Simulation summary

Calculations on monoclinic YFeIn in C2/m (at 6 GPa) with MACE-MPA-0 (machine-learned potential) yield a cell volume per atom of 20 Å³ per atom.